Computed values

Calculations on free-standing 2H-WSe₂ monolayer with S at the Se site with dielectric-dependent range-separated hybrid r2SCAN yield a stable charge state at midgap Fermi level of 0.00 e and an exclusively stable charge state of 0.00 e.
With dielectric-dependent range-separated hybrid r2SCAN, we obtain for OH on Se's site in free-standing monolayer PdSe2 (pentagonal) a stable charge state at midgap Fermi level of 0.00 e, a most positive stable charge state of 1 e and a most negative thermodynamically stable charge of -1 e.